DFT results

With DD-PBE0 on HSE06 geometries, we obtain for Si on Zr's site next to interstitial H in monoclinic ZrO2 [P21/c] (charge 0, spin 1/2, about C1 symmetry, nucleus: Zr with 7 O at 2.04 to 2.27 Å, 3.37 Å from the atom with the most spin) (remark: this charge is never the stable one) a quadrupole coupling eQVzz/h of ⁹¹Zr of -15.5 MHz and a net spin on the atom (in its Voronoi cell) of 0.008 electrons.